First-principles data

Compound; Space group; System; Method; Remark; Result
WV; Pm-3m; -; PBEsol+DMFT; -; "largest lasting magnetic moment of any d shell in the paramagnetic regime 0.108 μ_B; largest equal-time local magnetic moment of any d shell 1.780 μ_B; quasiparticle mass enhancement 1/Z 1.113"
Pb4RbCs3I12; Pm; -; AM05; doubtful: it includes the strain energy of another functional's geometry; formation enthalpy -1.09 eV per atom
FeCr2; P-3m1; under 2.5 GPa; GGA-PBEsol; -; volume 10.8 A^3/atom
Cd2MgS3; P-3m1; -; r²SCAN; -; low-frequency dielectric constant 23.2
Zn2Cd2Mg2Se5S; C2; -; GGA-PBEsol; without LO-TO splitting; top zone-centre optical mode 328 1/cm
InYO3; P63/mmc; at the lattice parameters of LaInO3; r²SCAN; -; lowest zone-center optical phonon frequency (negative if imaginary) -79.94 1/cm
TiNbZn2; P4/mmm; -1% uniaxial strain along [100]; PET-MAD-S 1.6 (machine-learned potential); -; volume 15.4 A^3/atom
NiAuCo; I4mm; -; r2SCAN+SOC; -; "density of states N(E) averaged over approximately EF ± 0.2 eV 0.827 states/eV per atom; maximum local spin moment 2.021 μ_B; largest single-atom μ_orb (magnitude) 0.082 μ_B"
Zn2Ni3La; Cmmm; -; r²SCAN; -; "density of states N(E) averaged over approximately EF ± 0.2 eV 0.612 states/eV per atom; polarization-averaged intraband plasma energy 4.207 eV; (ρλ)_avg over directions 12.02 10⁻¹⁶ Ω m²"
Pd3Eu2; Immm; -; MACE-MPA-0 (machine-learned potential); without LO-TO splitting; top zone-centre optical mode 172 1/cm
Ta2VC2Si; I4mm; -; r²SCAN; -; "length of lattice vector a 2.996 Å; lattice parameter c 17.39 Å; theoretical density 9.891 g/cm³; nearest-neighbor distance averaged over all atoms 2.199 Å"
Ga3BP4; P-4m2; -; MACE-MPA-0+D3(BJ) (machine-learned potential); -; volume 17.7 A^3/atom
Y4CS3; I4/mmm; -; WC; -; density of states N(E) averaged over approximately EF ± 0.2 eV 0.305 states/eV per atom
SrNiAuCd; R3m; -; LDA; doubtful: it includes the strain energy of another functional's geometry; formation enthalpy -0.26 eV per atom
Al3B2N4Sb; R3m; -; HSE06; -; volume 11.1 A^3/atom
Al2In2PAs3; C2/m; +3.6% biaxial strain in the (001) plane; GGA-PBEsol; -; lowest zone-center optical phonon frequency (negative if imaginary) 43.95 1/cm
Be2Li2PAs; P-6m2; -; HSE06; -; theoretical smallest direct gap 2.427 eV
CsCl-type RuSi; Pm-3m; -; GW (G₀W₀@PBEsol); -; density of states N(E) averaged over approximately EF ± 0.2 eV 0.143 states/eV per atom
Cu2Ba2STeSe; Cm; -; vdW-DF-cx; doubtful; average electron effective mass 0.54 m_0
ZnCdSi2As4; I-4; +2% equibiaxial strain in (100); r²SCAN; without LO-TO splitting; top zone-centre optical mode 382 1/cm
BeHg4Se5; I-4; -; GGA-PBEsol; without LO-TO splitting; top zone-centre optical mode 449 1/cm
Mg2SSe; R-3m; -0.5% biaxial strain in the (0001) plane; G0W0+BSE; -; RI at 589 nm (incl. excitons) 2.563
Y4SeS5; P-1; -; GGA-PBEsol; doubtful; direction-averaged hole mass mh (harmonic mean) 0.679 m_0
PbCdSr4P2As2; Pm; -; r²SCAN; -; direction-averaged hole mass mh (harmonic mean) 0.323 m_0